Computed values

Task: estimate the HSEsol result for NaMnF3 (Pnma).
Answer: calculated Eg 4.77 eV